First-principles data

interstitial H near the interface of amorphous SiO2 on monolayer MoS2, 0.4 Å into the monolayer MoS2 from interface 2, bonded to 1 O at charge +1, bonded to 1 S at charge -1 / HSE06+D3(BJ) (remark: one site in one model; includes a wider rearrangement of the stack; this method missed its lab check) / +1/-1 transition energy above the valence-band top of single-layer MoS₂: 1.90 eV / (+1/-1) defect level below E_C of 1L MoS₂: 0.22 eV / defect level (+1/-1) above E_V of a-SiO₂: 4.67 eV / trap level (+1/-1) below E_C of a-SiO₂: 2.80 eV
an O vacancy near the interface of amorphous Al2O3 on monolayer MoS2, 2.1 Å into the amorphous Al2O3 from interface 1, at a site bonded to 3 Al / HISS (remark: one site in one model; a metastable level in HSE06; not converged with the cell's size; the same calculation in HSE06 missed its lab check) / +1/0 transition energy above the valence-band top of single-layer MoS₂: 1.91 eV
O vacancy with 2 La in place of 2 Hf beside it near the interface of amorphous HfO2 on monolayer MoS2, d_int = 1.1 Å (in a-HfO₂, from interface #1) / HSE06+D3(BJ) (remark: one site in one model; the defect moves or rebonds away from this site; a nearby site is lower; a lower state of another sort isn't counted; includes a wider rearrangement of the stack; this method missed its lab check) / +1/0 transition energy above the valence-band top of single-layer MoS₂: 0.54 eV